r²SCAN+rVV10 predicts that As1 Bi1 Na2 Te4 (space group P2/m) has a distance to the next valence band of 0.17 eV. r²SCAN+rVV10 predicts that C18H14BrNO (space group P21) has a distance to the next valence band of 0.00 eV.